First-principles data

fluorite ZrO₂ / DFT (PBE) / ΔE_f: -3.37 eV atom⁻¹ [measured: ZrO2 (monoclinic, P21/c): formation enthalpy = -261.5 kcal/mol (298 K)]
ReRh₃ in P6₃/mmc, #194 / SevenNet-0 (machine-learned potential) / ΔE_f: -0.09 eV atom⁻¹
ordered ZnS₀.₂Se₀.₈ in I4̄m2, #119 / DFT (PBEsol) / ΔE_f: -0.69 eV atom⁻¹
Pd₅CoSi₂Ge in Pm, #6 / DFT (PBEsol) / ΔE_f: -0.63 eV atom⁻¹
HgPbF₆ in P4/mmm, #123 / PBE+D3(BJ) / ΔE_f: -1.63 eV atom⁻¹
PdVSi2 in Pmc21 / RPBE (remark: doubtful: it includes the strain energy of another functional's geometry) / ΔE_f: -0.34 eV atom⁻¹
InBNP in Pmm2 / r²SCAN+rVV10 / ΔE_f: 0.54 eV atom⁻¹
Sr₂HfTaO₆ in P4/mcc, #124 / DFT (PBEsol) (remark: doubtful: it includes the strain energy of another functional's geometry) / ΔE_f: -3.26 eV atom⁻¹
HfWO₅ in I4mm, #107 / DFT (PBEsol) / ΔE_f: -2.61 eV atom⁻¹
LiInPCl in P6̄m2, #187 / PET-MAD-S 1.6 (machine-learned potential) / ΔE_f: -0.51 eV atom⁻¹
ordered SnS₀.₂₅Se₁.₇₅ in C2, #5 / DFT-LDA (remark: doubtful: it relaxed to a cell whose proportions differ from the given one's by over 8%) / ΔE_f: -0.24 eV atom⁻¹
half-Heusler LuPtSb in F4̄3m, #216 / DFT-LDA / ΔE_f: -1.20 eV atom⁻¹
MnVP₂ in P3̄m1, #164 / PET-OMat-S (machine-learned potential) / ΔE_f: -0.67 eV atom⁻¹
ordered PbSe₀.₈Te₀.₂ in C2/m, #12 / PET-OMat-S (machine-learned potential) / ΔE_f: -0.53 eV atom⁻¹
La₅Sn₃ in P6₃/mcm, #193 / DFT (PBE) / ΔE_f: -0.70 eV atom⁻¹
CoNiSn in P3m1, #156 / PET-OMat-S (machine-learned potential) / ΔE_f: -0.01 eV atom⁻¹